| compound | space group | system | theory | result |
|---|---|---|---|---|
| TaTiMg | P4/nmm | - | HSE06 hybrid DFT | incompressibility 84 GPa |
| ZrCoPt2 | I4/mmm | - | v2-sregTM | density of states N(E) averaged over approximately E<sub>F</sub> ± 0.2 eV 0.453 states/eV per atom; mean carrier speed at the Fermi energy 4.398 10⁵ m/s; spin polarisation in the vicinity of the Fermi level -15.37 %; max. atomic spin moment m<sub>s</sub> 1.707 μ_B |
| Al<sub>3</sub>Cu<sub>3</sub>Pt<sub>4</sub> | P3m1 | - | HLE17 | density of states N(E) averaged over approximately E<sub>F</sub> ± 0.4 eV 0.312 states/eV per atom |
| purple plague (Al<sub>2</sub>Au) | Fm-3m | substitutional platinum impurity at the aluminum site (Pt<sub>Al</sub>), on 1 of 16 sublattice sites | MS-B86bl | substitutional energy 0.76 eV |
| Zn<sub>2</sub>AuMg | I4/mmm | substitutional aluminum impurity at the zinc site (Al<sub>Zn</sub>), on 1 of 16 sublattice sites | r²SCAN+SOC | density of states N(E) averaged over approximately E<sub>F</sub> ± 0.4 eV 0.231 states/eV per atom |
| MoTiGe<sub>4</sub>(110) slab | F222 | thickness t = 6.4 Å | HSEsol | work function 4.50 eV |
| HfPdGe | P63mc | neutral Ge-on-Pd antisite, 36-atom cell, from the pure elements | PET-OMat-S (machine-learned potential) | ΔE<sub>f</sub> 2.28 eV |
| In3Ga2N5 | R3m | neutral In vacancy (site 1 of 3), 30-atom cell | TPSSh | net spin magnetic moment per cell 3 μ_B; max. atomic spin moment m<sub>s</sub> 0.572 μ_B |
| Al<sub>4</sub>Ga<sub>3</sub>AuBa<sub>2</sub> | P-4m2 | neutral aluminum-on-gallium antisite (Al<sub>Ga</sub>) (4-fold site), supercell size: 30 atoms | HISS | density of states N(E) averaged over approximately E<sub>F</sub> ± 0.4 eV 0.282 states/eV per atom |
| Fe<sub>2</sub>CrV(110) slab | F-43m | thickness t = 8.0 Å | DFT (PBEsol) | density of states N(E) averaged over approximately E<sub>F</sub> ± 0.2 eV 1.092 states/eV per atom; spin polarisation in the vicinity of the Fermi level 6.46 %; max. atomic spin moment m<sub>s</sub> 2.000 μ_B |
| L12 SnPd<sub>3</sub> | - | substitutional manganese impurity at the palladium site (Mn<sub>Pd</sub>), on 1 of 24 sublattice sites | r2SCAN meta-GGA | unit-cell parameter a 4.004 Å; average nearest-neighbor distance at the 12-coordinate dopant site 2.823 Å; change in average atomic volume 0.093 % |
| Ti5WMn4 | P4/mmm | - | HSE06 hybrid DFT | calculated electronic band gap 0.00 eV |